AlIn₃O₆ in R3, Ge_In (site 1 of 3), on 1 of 12 sublattice sites
functional: PBEsol
substitution energy E_sub: 1.2 eV

L10 FeNi in P4/mmm, (101) surface, 12.3 Å thick
functional: PBEsol
average DOS within approximately ±0.2 eV of the Fermi level: 0.829 states/eV per atom
spin polarization around the Fermi energy: -56.51 %
largest on-site spin moment: 2.817 Bohr magnetons

Al₃Ga₄InSb₆As₂ in Pm, Vac_Sb (q = 0) (site 6 of 6), 32 atoms per supercell, pure elements as reference
functional: r2SCAN
formation enthalpy: 3.3 eV

AgNa₃Ge₂S₆ in P1
functional: AM05
remark: doubtful: it includes the strain energy of another functional's geometry
ΔHf: -0.6 eV atom⁻¹